At the HSE06 on r2SCAN geometries level, an O atom (neighbours Ga at 1.82 Å (which has 3 O), Ga at 1.94 Å (5 O), In at 2.08 Å (6 O); 2.68 Å from the defect) at interstitial H (charge -1; as H on metal; nearest metals Ga at 1.6 Å, Zn at 1.7 Å, In at 3.3 Å, Ga at 3.4 Å and In at 3.4 Å) in low-density non-crystalline InGaZnO4 (mass density 5.24 g/cm³) (remark: such values missed their lab check; a learned potential made the glass; usually not the lowest form at this charge) shows a C_Q(¹⁷O) of 4.26 MHz and an EFG asymmetry parameter η of 0.79.